[GGA-PBEsol] Sc2AlBN4 (Cm): ⟨dNN⟩ (Sc site, 4-fold coordination) = 2.099 Å
[GGA-PBEsol] Sc5AlN6 (Cm): ⟨dNN⟩ (Sc site, 4-fold coordination) = 2.137 Å
[GGA-PBEsol] ScGaAl2N4 (Cm): ⟨dNN⟩ (Sc site, 4-fold coordination) = 2.041 Å
[r²SCAN] ordered Sc0.375Ga0.25Al0.375N (Pm): ⟨dNN⟩ (Sc site, 4-fold coordination) = 2.079 Å
[GGA-PBEsol] GaSc2BN4 (Pm): ⟨dNN⟩ (Sc site, 4-fold coordination) = 2.170 Å
[GGA-PBEsol] GaScO3 (C2/m): ⟨dNN⟩ (Sc site, 4-fold coordination) = 2.046 Å